Computed values

formula & symmetry & system & method & remark & result & measured \\
\hline
Hf3Ru3SiP2 & P-62m & - & DFT (r2SCAN) & - & elastic constant C$_{11}$ 387 GPa; elastic constant C$_{12}$ 137 GPa; elastic constant C$_{13}$ 170 GPa; elastic constant C$_{33}$ 338 GPa; elastic constant C$_{44}$ 121 GPa & - \\
IrSTe$_{2}$Y$_{4}$ & P2/m, no. 10 & 193Ir Mössbauer spectrum & r2SCAN+rVV10 & - & Ir isomer shift relative to Ir metal 3.28 mm/s & - \\
DyRb$_{3}$Se$_{6}$Y$_{2}$ & C2/m, no. 12 & - & r2SCAN+rVV10 & - & hole effective mass along [010] 0.53 m_e; hole mass along the a-axis 0.54 m_e; hole effective mass perpendicular to the ab plane 3.5 m_e & - \\
MnO$_{6}$Pt$_{2}$ & P$\bar{3}$1m, no. 162 & - & DFT (r2SCAN) & - & B/G 1.88; longitudinal acoustic velocity 6.22 km s⁻¹; transverse speed of sound 3.47 km s⁻¹; v$_{m}$ 3.86 km s⁻¹; Debye temp. 532 K; minimum lattice thermal conductivity κ$_{min}$ 1.6 W/m-K & - \\
BaBi$_{6}$Y$_{5}$ & C2/m, no. 12 & - & r2SCAN+rVV10 & metallic, and in good metals electrons carry most of the heat & B/G 1.95; longitudinal acoustic velocity 3.42 km s⁻¹; transverse speed of sound 1.88 km s⁻¹; v$_{m}$ 2.10 km s⁻¹; Debye temp. 195 K; minimum lattice thermal conductivity κ$_{min}$ 0.39 W/m-K & - \\
Po$_{2}$PtRb$_{2}$ & Immm, no. 71 & - & r2SCAN+rVV10 & - & density-of-states mass of conduction electrons 1.5 m_e; effective density of states for electrons at T = 300 K 4.5e+19 cm^-3; spacing of the two lowest CBs 2.24 eV; hole mass 0.88 m_e; m$_{h}$* (DOS) 3.5 m_e; effective valence band density of states (300 K) 1.7e+20 cm^-3 & - \\
Al$_{5}$CaSc$_{4}$ & P4/mmm, no. 123 & - & DFT (r2SCAN) & - & mean atomic volume 20 Å3/atom & - \\
F$_{6}$Na$_{2}$PbSn & R3, no. 146 & - & hybrid DFT (HSE06) & - & calculated minimum direct band gap 4.90 eV; calculated energy gap including spin-orbit interaction 4.60 eV; calculated direct gap E$_{g}$,dir with spin-orbit coupling included 4.60 eV & - \\
Fe$_{4}$NiPt & Pmmm, no. 47 & - & DFT (r2SCAN) & - & electron occupation of the 3d subshell per iron atom 6.7; mean energy of the filled iron 3d states measured from the Fermi level -3.10 eV; electron occupation of the 3d subshell per nickel atom 8.8; mean energy of the filled nickel 3d states measured from the Fermi level -2.60 eV; electron occupation of the 5d subshell per platinum atom 9.0; mean energy of the filled platinum 5d states measured from the Fermi level -4.04 eV & - \\
CsSmZnTe3 & Cmcm & - & r2SCAN+rVV10 & - & elastic shear modulus 13.6 GPa; E-modulus 33.8 GPa; ν 0.25; calculated density 5.56 g cm⁻³; K 20.8 GPa; universal anisotropy index A^U 1.7 & density 5.575 g/cm³ (orthorhombic, 153 K, calculated from X-ray cell) \\
gallium(III) sulfide & P6$_{1}$22, no. 178 & - & DFT (r2SCAN) & - & density-of-states mass of conduction electrons 0.29 m_e; effective density of states for electrons at T = 300 K 3.9e+18 cm^-3; spacing of the two lowest CBs 0.20 eV; hole mass 1.2 m_e; m$_{h}$* (DOS) 1.5 m_e; effective valence band density of states (300 K) 4.4e+19 cm^-3 & - \\
K$_{2}$Te$_{2}$Tl & Ibam, no. 72 & - & r2SCAN+rVV10 & - & imaginary part of the interband dielectric function at 3 eV 4.6; imaginary part of the interband dielectric function at 5 eV 8.1 & - \\